{"formula": "tetragonal Al2SeSi", "sg": "I-42d", "case": "substitutional germanium on the silicon site (GeSi), 1 in 8", "xc": "DFT-r2SCAN", "unit-cell edge length a [Å]": 5.709, "unit-cell edge length c [Å]": 11.52, "mean dopant-site bond length (CN = 4) [Å]": 2.427, "per-atom volume change ΔV/V0 [%]": 0.139}
{"formula": "C15 TaV2", "case": "substitutional hafnium on the tantalum site (Hf(Ta)), 1 in 8", "xc": "DFT-r2SCAN", "unit-cell edge length a [Å]": 7.130, "mean dopant-site bond length (CN = 16) [Å]": 3.013, "per-atom volume change ΔV/V0 [%]": 0.890}
{"formula": "orthorhombic SSnTe", "sg": "Imma", "xc": "DFT-PBEsol", "unit-cell edge length a [Å]": 7.359, "cell parameter along the b axis [Å]": 8.387, "unit-cell edge length c [Å]": 10.67, "mass density [g/cm³]": 5.616, "mean NN distance [Å]": 2.715, "shortest nearest-neighbor distance [Å]": 2.586}
{"formula": "rhombohedral HgS3Zn2", "sg": "R3m", "xc": "DFT-HSE06", "unit-cell edge length a [Å]": 3.940, "unit-cell edge length c [Å]": 29.27, "mass density [g/cm³]": 5.413, "mean NN distance [Å]": 2.380, "shortest nearest-neighbor distance [Å]": 2.336}